Computed values

tetragonal CeCuOTe (P4/nmm, No. 129), (100) face, 4.0 Å film by HSE06 hybrid DFT (remark: doubtful) → calculated band gap 1.4 eV
VPtSe4 (C2/m), sheet, 2 layers by HSE06+D3(BJ) → calculated band gap 0.8 eV
hexagonal CrRu3 (P6_3/mmc, No. 194), (0001) face, 8.4 Å film by MGGAC → calculated band gap 0.0 eV
cubic SrPdP (P2_13, No. 198) by BEEF-vdW → calculated band gap 0.0 eV
HgZn2S3 (R3m) by HSE06 hybrid DFT → calculated band gap 1.7 eV
orthorhombic ordered In0.5Al0.5N (Pna2_1, No. 33), (010) face, 13.3 Å film by GGA-PBEsol → calculated band gap 1.3 eV; vs measured: In0.5Al0.5N (alloy, wurtzite, P63mc): optical gap = 2.56 eV (film, sputtered on sapphire, degenerate n-type 10^20-10^21 cm-3, Burstein-Moss shifted)
monoclinic CuCd2GaS4 (Cm, No. 8), (010) face, 7.8 Å film by HSE06 hybrid DFT → calculated band gap 2.1 eV
rhombohedral Co2MoSi3 (R3m, No. 160), (11-20) face, 5.7 Å film by HSE06 hybrid DFT → calculated band gap 0.3 eV
tetragonal BaGeP2 (I-42d, No. 122), (110) face, 20.3 Å film by HSE06 hybrid DFT → calculated band gap 1.3 eV
tetragonal NdCoSi3 (I4mm, No. 107) by HSE06 hybrid DFT → calculated band gap 0.0 eV
trigonal MgAs2O6 (P-31m, No. 162), (11-20) face, 7.2 Å film by HSE06 hybrid DFT → calculated band gap 3.9 eV
tetragonal Ir5Rh4 (I4/mmm, No. 139), (100) face, 8.1 Å film by HSE06 hybrid DFT → calculated band gap 0.0 eV
Sc2Ge2Se5 (Cm), (010) surface, 5.5 Å film by HISS → calculated band gap 2.7 eV
tetragonal ZrPd2Al5 (I4/mmm, No. 139), (100) face, 6.1 Å film by HSE06 hybrid DFT → calculated band gap 0.0 eV
TiMo11 (Cmmm) by HSE06 hybrid DFT → calculated band gap 0.0 eV
double perovskite Cs2NaYCl6 by HSE06@PBE → calculated band gap 6.7 eV
Mg3La3Ir2Au (P-62m), (10-10) surface, 19.6 Å film by vdW-DF-cx → calculated band gap 0.0 eV
orthorhombic TaRh2 (Pnma, No. 62), (001) face, 12.3 Å film by HSE06 hybrid DFT → calculated band gap 0.0 eV
trigonal YSiTe3 (P-31m, No. 162), sheet, 2 layers by HISS → calculated band gap 1.9 eV
tetragonal La9Ga4 (I4/m, No. 87), (101) face, 14.0 Å film by HSE06 hybrid DFT → calculated band gap 0.0 eV
ScZr2Zn6, (10-10) film, about 13 Å thick ({11-20} on the underlying hexagonal axes), with Mg for the outermost Zn by HISS → calculated band gap 0.0 eV
monoclinic ordered CsLiSe0.25S0.75 (Cm, No. 8) by HSE06 hybrid DFT → calculated band gap 3.1 eV
hexagonal MgCdCu3Si (P6_3mc, No. 186) by HSE06 hybrid DFT → calculated band gap 0.0 eV
rhombohedral Pt3Zn2 (R-3m, No. 166), (0001) face, 10.6 Å film by HSE06 hybrid DFT → calculated band gap 0.0 eV